First-principles data

Tl4SnTe3 (thallium tin telluride) (No. 140); r2SCAN+rVV10; computed smallest valence-to-conduction band separation at the same k-point 0.21 eV